Simulation summary

DD-PBE0 on HSE06 geometries gives titanium substituting for hafnium next to a lithium interstitial defect in monoclinic hafnium(IV) oxide (charge 0, spin 1/2, about C1 symmetry, nucleus: O with 1 Li at 2.07 Å, 3 Hf at 2.17 to 2.25 Å and 1 Ti at 2.24 Å, 2.24 Å from the atom with the most spin) a ¹⁷O Fermi contact term of 1.88 MHz, an axial component of the ¹⁷O hyperfine tensor, (A∥ − A_iso)/2 of -1.95 MHz, a quadrupolar coupling constant χ of oxygen-17 of 0.84 MHz and an integrated spin magnetization in the atom's Voronoi volume of 0.012 electrons. HSE gives chlorine substituting for oxygen next to gallium substituting for zirconium in monoclinic zirconium(IV) oxide (charge +1, spin 1/2, on the O site with 3 Zr at a mean 2.09 Å, about C1 symmetry, nucleus: O with 1 Ga at 1.89 Å and 2 Zr at 2.10 to 2.13 Å, 2.72 Å from the atom with the most spin) (remark: this charge is never the stable one) a ¹⁷O Fermi contact term of -3.71 MHz, an axial component of the ¹⁷O hyperfine tensor, (A∥ − A_iso)/2 of -4.19 MHz, a quadrupolar coupling constant χ of oxygen-17 of -3.62 MHz, a nuclear quadrupole coupling asymmetry η of 0.68, an integrated spin magnetization in the atom's Voronoi volume of 0.022 electrons and a l = 0 projected spin population in the atom's PAW sphere of 0.001 electrons.